Q: What does transition-state theory on rev-vdW-DF2//r2SCAN+rVV10 give for RuO4 adsorbed on a full inhibitor layer of HCOOH (bound by HCOOH + NH2* → CHO2* + NH3; 4.3 per nm²) on amorphous Si3N4 with 4.3 NH2 and 4.3 NH per nm² (1.16 nm² cell) (remark: not checked against measurements; one patch of a glass that a learned potential made; the slab has a lower form; with estimated vibrations)?
A: The Arrhenius parameter Ea of molecular desorption at 250 °C is 0.33 eV, the log10 of the rate constant for non-dissociative desorption in s⁻¹ at 150 °C is 11.5, the log10 of the rate constant for non-dissociative desorption in s⁻¹ at 250 °C is 12.2 and the log10 of the rate constant for non-dissociative desorption in s⁻¹ at 350 °C is 12.7.

Q: What does HSE06 give for a vacancy of Si in HfSiO4 (I41/amd) (charge 0, spin 1, about C1 symmetry, nucleus: Si with 4 O at 1.62 to 1.64 Å, 3.08 Å from the atom with the most spin) (remark: a lower, rearranged state exists; the state is in doubt; the isotropic part lacks core polarization)?
A: The weakest principal silicon-29 hyperfine coupling is -0.41 MHz, the median-magnitude eigenvalue of A(²⁹Si) is 0.79 MHz and the largest-magnitude principal value of the ²⁹Si hyperfine tensor is 0.84 MHz.

Q: What does PBE0-D3(BJ)//ωB97X-D3(BJ) give for the gas-phase ion-pair formation e⁻ + GeMe2Br2 → GeMeBr2⁻ + CH3⁺ + e⁻ (remark: not checked against measurements)?
A: The 0 K thermochemical limit for the reaction is 10.31 eV.

Q: What does r2SCAN+rVV10 give for a short-circuited MoSi2(110)/wurtzite AlN(0001)/MoSi2(110) capacitor (8 cation planes thick, tetragonal MoSi2 strained to fit the film, abrupt single-domain model, planes counted from the interface that the polarization points away from) (remark: not checked against measurements; an electrode reconstructed)?
A: The average atoms-in-molecules (AIM) charge per cation in cation layer 1 is 2.39 e, the average atoms-in-molecules (AIM) charge per cation in cation layer 2 is 2.40 e, the average atoms-in-molecules (AIM) charge per cation in cation layer 3 is 2.40 e, the average atoms-in-molecules (AIM) charge per cation in cation layer 4 is 2.40 e, the average atoms-in-molecules (AIM) charge per cation in cation layer 5 is 2.40 e and the average atoms-in-molecules (AIM) charge per cation in cation layer 6 is 2.40 e.

Task: estimate the rev-vdW-DF2 result for *MoF6 + *SiI3 → *MoF5 + *SiFI3 on Si-terminated Mo3Si(110) (remark: this method puts whole depositions too far uphill).
Answer: reaction energy E_rxn, non-interacting separate adsorbates -1.28 eV

Task: estimate the transition-state theory on HSE06-D3(BJ)//r2SCAN+rVV10 result for MoCl5 adsorbed on a full inhibitor layer of pivalic acid (bound by tBuCOOH + OH* → C5H9O2* + H2O; 2.8 per nm²), less one molecule per cell, on amorphous SiO2 film surface with an areal OH density of 4.1/nm² (1.45 nm² surface unit cell, gas-phase pressure of 10 Pa) (remark: not checked against measurements; one patch of a glass that a learned potential made; the slab has a lower form; with estimated vibrations).
Answer: log10(θ) at adsorption-desorption equilibrium for the intact molecule, 400 °C, reactions ignored -5.2

Q: What does HSE06 (partly with r2SCAN force constants) + T-matrix and Boltzmann transport give for a Sn dopant on an As site (Sn_As) in cubic boron monoarsenide (F-43m, no. 216) (defects of charge -1, ignoring scattering from mobile carriers) (remark: the same calculation in r2SCAN missed its lab check on dopants that give free carriers)?
A: The number density of defects degrading the 300 K lattice thermal conductivity by 10% is 6.5e+17 cm⁻³ and the number density of defects degrading the 300 K lattice thermal conductivity by 50% is 7.1e+18 cm⁻³.

Q: What does r²SCAN give for an In atom (bonded to 6 O; 2.45 Å from the defect) at an O vacancy holding one H (charge +1; as H on metal; the missing O was bonded to 3 In and 1 Zn; nearest metals In at 1.9 Å, In at 2.5 Å, Zn at 2.6 Å, In at 2.7 Å and In at 3.3 Å) in amorphous In-Ga-Zn oxide (In:Ga:Zn = 2:1:1) (remark: such values missed their lab check, which had only other elements; a learned potential made the glass; includes a lasting rearrangement of the glass)?
A: The QCC C_Q for In-115 is -278 MHz and the ηQ is 0.72.